Computed values

aqueous [WO2(C6H5O3)(OH)2]⁻, distorted octahedral, singlet, ligand bound by 1 carbonyl O and 1 phenolic O; ligand, in any protonation state: maltolate | ωB97M-V/SMD//B3LYP-D4 with no outer waters | Wiberg bond order from W to the ligand's phenolic O 0.41 | Wiberg bond order from W to the ligand's carbonyl O 0.23 | lowest Wiberg bond order from W to oxo 1.57 | highest Wiberg bond order from W to oxo 1.60 | Wiberg bond order from W to hydroxide 0.69